CCSD(T)//PBE0-D3(BJ) gives the gas-phase reaction GaH2(NH2) → GaH + NH3 (remark: not checked against measurements) a one-step enthalpic barrier at 298 K of 257.9 kJ mol⁻¹.
HSE06 on r2SCAN+rVV10 geometries gives vacancy-compensated layered hexagonal Al0.75Sc0.25N (buckling fixed at zero, 12.5 cation% Ca, 4.17% of N sites vacant) (unstressed, disorder represented by a single Al30Sc12Ca6N46 quasirandom cell) (remark: this method missed its lab check; an electronic state is unsure) a calculated band-gap energy (counting any defect levels) of 0.69 eV.
ωB97M(2)//PBE0-D3(BJ) predicts that the gas-phase reaction TiPhCl3 → TiCl3 + Ph (remark: not checked against measurements) has a bond dissociation enthalpy, ΔH_298 of 266.7 kJ mol⁻¹.
HSE06 (partly with r2SCAN force constants) + T-matrix and Boltzmann transport predicts that a Pb-for-C substitution in 4H-silicon carbide in P63mc, no. 186 (4H, C(h) site, neutral defects at 1×10²⁰ cm⁻³, 300 K, RTA) (remark: the same calculation in r2SCAN missed its lab check; from a small supercell, whose images affect the defect strongly) has a phonon frequency at 50% cumulative lattice thermal conductivity of 5.8 THz and a phonon MFP Λ at κ_cum/κ_L = 50% of 100 nm.
HSE06 on r2SCAN geometries predicts that an In atom (neighbours O at 2.12, 2.21, 2.22, 2.23, 2.24 and 2.28 Å; nearest metal Ga at 2.92 Å; 3.62 Å from the defect) at interstitial H (charge 0; as H on metal; nearest metals Zn at 1.7 Å, In at 2.1 Å, Ga at 2.7 Å, Zn at 2.8 Å and Ga at 3.0 Å) in amorphous InGaZnO4 quenched at 270 K/ps (remark: a learned potential made the glass; the structure isn't a minimum in HSE06; this method's Ga and In couplings were 30 to 70% too small in two measured radicals; the isotropic part lacks core polarization; this form is never the stable one in HSE06) has an isotropic hyperfine parameter a for In-115 of -32.9 MHz, a smallest-magnitude principal value of the ¹¹⁵In hyperfine tensor of -32.1 MHz, a ¹¹⁵In hyperfine interaction along the principal axis of second-strongest coupling of -33.1 MHz and a largest-magnitude eigenvalue of the In-115 hyperfine matrix of -33.5 MHz.
harmonic transition-state theory on rev-vdW-DF2 gives the reaction Mo((CH3)3CN)2(HN(CH3)2)N* → Mo((CH3)3CN)2N* + HN(CH3)2* on Mo/N-terminated β-Mo2N(001) (remark: this method missed its lab check on barriers; the program warned about an electronic state) a log10 k_fwd (s⁻¹) at 200 °C of 9.4, a log10 k_fwd (s⁻¹) at 300 °C of 9.9, a log10 k_fwd (s⁻¹) at 400 °C of 10.2 and a log10 k_b (s⁻¹ per site, unit coverages) at 300 °C of 3.2.
HISS + transition-state theory with a kT/h prefactor predicts that a regular Si-N bond near the interface of nitrided SiO2 on 4H-SiC(11-20) (0.8 Å into the 4H-SiC from interface 1, total charge 0, reaction: among the atoms of Si-N + H2O, a step that breaks Si-O and O-H and forms Si-O, Si-O and N-H) (remark: one path at one site in one model; a more direct path may be much lower; not checked against measurements) has an order of magnitude, log10(k/s⁻¹), of the forward rate with zero-point vibrational energy correction at 125 °C of -9.3, an order of magnitude, log10(k/s⁻¹), of the forward rate with zero-point vibrational energy correction at 400 °C of 0.0, a base-10 logarithm of the reverse rate constant (s⁻¹) including zero-point energy at 125 °C of -2.3 and a base-10 logarithm of the reverse rate constant (s⁻¹) including zero-point energy at 400 °C of 4.1.
r2SCAN on r2SCAN+rVV10 geometries gives an F atom (in BF2; bonded to B; one of 2 alike) of reacted BF3 (split into BF2 (on O) and F (on Si)) on amorphous SiO2 with 4.1 OH groups/nm² (coverage = 0.69/nm2) (remark: one small patch, and a learned potential made the glass; the surface is metastable, as it has a lower form; other products may be lower) an initial-state Bader charge of F (no core hole) of -0.83 e, an atoms-in-molecules (AIM) charge on F with the core vacancy present and its charge counted of 0.00 e and an increase in the adsorbate's Bader electron population with the core hole (an overestimate of the charge transfer) of 0.15.
LAK ΔSCF on r2SCAN geometries predicts that an O atom (neighbours Zn at 1.99 Å (which has 4 O), Zn at 1.99 Å (4 O), Zn at 2.08 Å (4 O), In at 2.08 Å (4 O); 2.57 Å from the defect) at interstitial H (charge -1; as H on metal; nearest metals Zn at 1.7 Å, Zn at 1.7 Å, Zn at 2.6 Å, In at 3.0 Å and Zn at 3.1 Å) in a-In-Zn-O (cation ratio In:Zn = 1:3) (remark: not checked against measurements; a learned potential made the glass; usually not the lowest form at this charge; includes a lasting rearrangement of the glass; without the cell's charged background, about 0.2 eV higher per unit of positive charge) has an O 1s chemical shift in binding energy, referenced to the average of all O sites in the defect-free film of 0.13 eV.
harmonic transition-state theory on optB88-vdW//rev-vdW-DF2 predicts that dissociation of adsorbed SiHI into adsorbed SiI and an adsorbed H atom on Si-terminated IrSi(011) (axes b < a < c) (remark: the same calculation in rev-vdW-DF2 missed its lab check on barriers; the saddle has no imaginary mode on a rigid slab) has a log10 k_fwd (s⁻¹) at 200 °C of 8.4, a log10 k_fwd (s⁻¹) at 300 °C of 9.2 and a log10 k_fwd (s⁻¹) at 400 °C of 9.7.
DFT-r2SCAN predicts that wurtzite GaN with B on 16.7% of the cation sites ((0001) film at +1% biaxial strain, one quasi-random Ga40B8N48 cell) (remark: not checked against measurements; linear only in small strains) has a c-axis longitudinal acoustic velocity with piezoelectric stiffening of 7.97 km/s.
harmonic transition-state theory on RPBE//rev-vdW-DF2 predicts that the reaction Ru(PhEt)(chd)* + O* → Ru(cyclo[CH2CHCHCHCHCH])(PhEt)* + OH* on Ru(0001) (PhEt: ethylbenzene, chd: 1,3-cyclohexadiene) has a log10 k_fwd (s⁻¹ per site, unit coverages) at 200 °C of -5.9, a log10 k_fwd (s⁻¹ per site, unit coverages) at 300 °C of -2.6, a log10 k_fwd (s⁻¹ per site, unit coverages) at 400 °C of -0.2 and a log10 k_b (s⁻¹ per site, unit coverages) at 300 °C of -5.3.
transition-state theory with Eckart tunneling on CCSD(T)//ωB97X-D3(BJ) gives the addition channel of the gas-phase MoO2F2 + HCl reaction leading to MoO(OH)ClF2 (remark: not checked against measurements; part of the path wasn't followed, so the barrier may be higher; may be far slower at low pressure; its basis overbinds saddles with such heavy atoms, so the barrier is probably too low) a log₁₀[k_∞(100 °C)/(cm³ molec⁻¹ s⁻¹)] of -21.9, a log₁₀[k_∞(200 °C)/(cm³ molec⁻¹ s⁻¹)] of -20.1, a log₁₀[k_∞(300 °C)/(cm³ molec⁻¹ s⁻¹)] of -18.9 and a log₁₀[k_∞(400 °C)/(cm³ molec⁻¹ s⁻¹)] of -18.0.
rev-vdW-DF2//r2SCAN+rVV10 gives the reaction SbH3(g) → SbH2* + H* (dissociative adsorption; SbH2 goes to the Ge atom and H to the Si atom) at the two atoms of one dimer (bare Si and bare Ge) on otherwise H-covered Si(001)-2×1 (2.36 nm² cell) (remark: r2SCAN+rVV10 missed its lab check on barriers) an activation energy from the adsorbed state of 0.28 eV, a saddle-point energy relative to the separated reactants of -0.45 eV and a reverse activation barrier E_a(rev) of 1.81 eV.
r2SCAN with semicore states gives a Zn atom (bonded to 4 O at 1.91 to 2.10 Å) in amorphous In-Ga-Zn oxide (In:Ga:Zn = 4:2:3) (defect-free, quenched sample 3) (remark: such values missed their lab check; a learned potential made the glass) a nuclear quadrupole coupling constant C_Q of ⁶⁷Zn of -26.5 MHz.
ωB97X-D3(BJ) predicts that gaseous InMe2(hfac)⁺ (doublet, cation of: (hexafluoroacetylacetonato)dimethylindium) has an angle O-In-O of 87 deg.
r2SCAN+rVV10 with HSE06 band edges gives Ti on Ge's site in α-GeTe in R3m (with the pure elements as reservoirs) (remark: not checked against measurements) a formation energy for E_F in the middle of the band gap of -0.94 eV and an energetically most favorable charge state, Fermi level halfway between VBM and CBM of 0.00 e.
LAK on r2SCAN geometries gives a Zn atom (neighbours O at 1.93, 1.97 and 2.03 Å; nearest metal Zn at 2.80 Å; 1.5 Å from the defect) with the most spin in its sphere at an O vacancy (charge +1; the missing O was bonded to 4 Zn; nearest metals Zn at 1.5 Å, Zn at 2.0 Å, Zn at 2.0 Å, Zn at 2.9 Å and Zn at 3.5 Å) in amorphous Ga-Zn oxide (Ga:Zn = 1:5) (remark: not checked against measurements; a learned potential made the glass; the isotropic part lacks core polarization; this form is never the stable one in HSE06) a ⁶⁷Zn isotropic hyperfine parameter A_iso of 130 MHz, a ⁶⁷Zn HFC tensor principal value of least magnitude of 118 MHz, a ⁶⁷Zn hyperfine principal value (intermediate in magnitude) of 124 MHz and a principal value of A(⁶⁷Zn) with the largest magnitude of 148 MHz.
ωB97M-V//PBE0-D3(BJ) gives the gas-phase reaction AlCl2(OEt) → AlCl2(OH) + C2H4 (remark: not checked against measurements) a ΔH_rxn at 298 K of 53.2 kJ mol⁻¹, a ΔG_rxn at 298 K and 1 bar of 9 kJ mol⁻¹, a ΔG_rxn at 500 K and 1 bar of -24 kJ mol⁻¹ and a ΔG_rxn at 700 K and 1 bar of -57 kJ mol⁻¹.
B2GP-PLYP-D3(BJ)//ωB97X-D3(BJ) predicts that the gas-phase dissociation SbH2I → SbHI + H (remark: not checked against measurements) has a bond dissociation energy at 0 K of 2.57 eV.
scalar-relativistic r2SCAN gives an isolated pair of neutral Mg and Cd atoms (lowest electronic state found, spin-unrestricted) a twice the total spin projection (2S_z) at 1.2 Å of 2, a twice the total spin projection (2S_z) at 1.3 Å of 2, a twice the total spin projection (2S_z) at 1.4 Å of 2, a twice the total spin projection (2S_z) at 1.5 Å of 2, a twice the total spin projection (2S_z) at 1.6 Å of 2 and a twice the total spin projection (2S_z) at 1.8 Å of 0.00.
r2SCAN+rVV10 predicts that ZrO2:Ba (6.25 cat%) in the monoclinic P21/c phase with compensating V_O on 3.12% of sites (polar-phase (111) in-plane lattice, ε_∥ = +2%, this phase in its lowest-energy epitaxial orientation, single quasirandom Zr30Ba2O62 supercell) has a V per cation of 34.62 Å^3 and a (σ_xx + σ_yy)/2 with z along the plane normal, tensile positive of -1.4 GPa.
PBE0-D3(BJ)//ωB97X-D3(BJ) predicts that the gas-phase EI fragmentation MoHF3 + e⁻ → [MoF3]⁺ + H + 2e⁻ (remark: not checked against measurements) has a minimum energy thermochemically required for the reaction at 0 K of 11.89 eV.
DFT-r2SCAN predicts that solute Pt atoms in molybdenum disilicide (MoSi2) in I4/mmm, no. 139 (Δμ_i ≤ 0 and vacancy E_f ≥ 0 as the only bounds on the rich limits, no limits from other compounds) (remark: not checked against measurements; may not be converged with the cell's size; this route is in doubt) has an equilibrium activation energy for diffusion by the interstitial mechanism, relative to its most stable site (Mo-rich limit) of 5.58 eV and an equilibrium activation energy for diffusion by the interstitial mechanism, relative to its most stable site (Si-rich limit) of 6.44 eV.